Formula	Space group	Method	Electron effective mass [m0]
Mg2Al3GaO8	R-3m	LDA	0.38